Calculated properties

(110) surface of CsCl-type NiAl after random deposition of 4.3 Cl atoms per nm² and annealing, average of 2 samples, 93 Å² surface supercell by r²SCAN => mean Al-Cl bond length between added atoms and substrate 2.33 angstrom, mean Ni-Cl bond length between added atoms and substrate 2.42 angstrom